Computed values

| Crystal | System | Theory | Remark | E_seg at the most favorable segregation site, relative to a substitutional site in bulk Ru (negative if bound) [eV] |
|---|---|---|---|---|
| Zr at the (10-12)[1-210] symmetric tilt grain boundary of hcp Ru | 1 solute atom per 0.69 nm² | r²SCAN | this method missed its lab check | -1.01 |